First-principles data

LaSnBi2 in P4/mmm by r2SCAN+rVV10 => states at Fermi level with spin-orbit coupling 0.58 per eV per atom
Sn3Pd4Ca2Sb in P-4m2, #115 by r²SCAN => states at Fermi level with spin-orbit coupling 0.42 per eV per atom
iron platinum in Cm, #8 by r²SCAN => states at Fermi level with spin-orbit coupling 0.63 per eV per atom, cohesive energy with spin-orbit coupling 5.11 eV/atom
SnPt6Pd2 in P42/mnm, #136 by r²SCAN => states at Fermi level with spin-orbit coupling 0.87 per eV per atom